Simulation summary

r²SCAN predicts that parawollastonite (CaSiO3) [P21/c] has a C11 of 191 GPa, a C12 of 56.3 GPa, a C13 of 56.0 GPa, a C22 of 208 GPa, a C23 of 71.6 GPa and a C33 of 167 GPa.

r²SCAN gives Ti2AgZn [P4mm] a C11 of 197 GPa, a C12 of 46.1 GPa, a C13 of 106 GPa, a C33 of 147 GPa, a C44 of 87.2 GPa and a C66 of 28.6 GPa.

r2SCAN+U predicts that Y2MgCrO6 [P-1] has a C44 of 81.8 GPa, a C55 of 91.7 GPa, a C66 of 98.0 GPa, a C14 of -12.1 GPa, a C15 of 20.3 GPa and a C16 of -17.9 GPa.

r²SCAN gives LaRh5SbP2 [P4/mmm] a C11 of 225 GPa, a C12 of 140 GPa, a C13 of 113 GPa, a C33 of 245 GPa, a C44 of 3.6 GPa and a C66 of 102 GPa.

r²SCAN predicts that Y3NiGe3 [C2/m] has a C44 of 71.4 GPa, a C55 of 49.0 GPa, a C66 of 63.7 GPa, a C15 of -5.7 GPa, a C25 of 4.7 GPa and a C35 of 0.1 GPa.

r²SCAN gives Y4As2PSe [P2/m] a C46 of 19.1 GPa.

r²SCAN predicts that K2Ag(CO3)2 [C2/m] has a C11 of 26.5 GPa, a C12 of 20.2 GPa, a C13 of 18.2 GPa, a C22 of 130 GPa, a C23 of 32.2 GPa and a C33 of 59.4 GPa.

r2SCAN+rVV10 gives Ba2TeSe3 [Immm] a C44 of 16.8 GPa, a C55 of 7.8 GPa and a C66 of 10.3 GPa.

r²SCAN predicts that LiCaGe [Pnma] has a C44 of 39.9 GPa, a C55 of 20.5 GPa and a C66 of 23.1 GPa.

r²SCAN gives BaSi(AsO4)2 [C2/m] a C11 of 122 GPa, a C12 of 66.5 GPa, a C13 of 27.9 GPa, a C22 of 260 GPa, a C23 of 39.6 GPa and a C33 of 123 GPa.

r²SCAN gives Ti3VC2Sb2 [P3m1] a C11 of 244 GPa, a C12 of 133 GPa, a C13 of 87.6 GPa, a C33 of 268 GPa, a C44 of 101 GPa and a C14 of 1.7 GPa.

r²SCAN gives Ca8Mn3N8 [C2/m] a C46 of 2.1 GPa.